First-principles data

- amorphous InGaZnO$_{4}$, H atom (of a hydroxyl; nearest O at 0.963 and 2.53 Å; its O has In at 2.12 Å (which has 6 O), In at 2.12 Å (6 O)) at an O vacancy holding two H (charge +2; as one H on metal and a hydroxyl; the missing O was bonded to 2 Ga and 1 Zn; nearest metals Ga at 1.8 Å, Ga at 1.9 Å, Zn at 2.5 Å, Zn at 3.9 Å and Ga at 3.9 Å): HSE06 on r2SCAN geometries (remark: such values missed their lab check, which had only other elements; a learned potential made the glass) C_Q(²H) 0.313 MHz, electric-field-gradient (EFG) asymmetry η 0.06
- Ru$_{2}$Al$_{3}$ (No. 139), N diffusing interstitially, in the (001) plane, along the fastest direction, NH$_{3}$ and H$_{2}$ at 1 bar each, hypothetical dilute solid solution with no compound phases: r2SCAN + harmonic transition-state theory (remark: not checked against measurements; reaching this path from the most stable site may cost more) log₁₀ of the permeability Φ (atoms m⁻¹ s⁻¹) at 100 °C -9.5, log₁₀ of the permeability Φ (atoms m⁻¹ s⁻¹) at 400 °C 5.2, log₁₀ of the permeability Φ (atoms m⁻¹ s⁻¹) at 800 °C 12.2